Simulation summary

orthorhombic Ga2InAlAs3Sb (Amm2, no. 38), +4.5% biaxial strain in the (001) plane
functional: DFT (r2SCAN)
first-shell In bond distance (max.): 2.732 angstrom
perpendicular strain ε_⊥ along the (001) normal: -4.372 %

orthorhombic InAg2 (Cmcm, no. 63), +1.5% biaxial strain in the (001) plane
functional: DFT (r2SCAN)
first-shell In bond distance (max.): 3.169 angstrom

La3In2 (Immm), -1.2% biaxial strain in the (010) plane
functional: DFT (r2SCAN)
first-shell In bond distance (max.): 3.476 angstrom
perpendicular strain ε_⊥ along the (010) normal: 0.890 %

monoclinic AlInSc2N4 (Pm, no. 6), +0.5% biaxial strain in the (010) plane
functional: DFT (r2SCAN)
first-shell In bond distance (max.): 2.219 angstrom
perpendicular strain ε_⊥ along the (010) normal: -0.473 %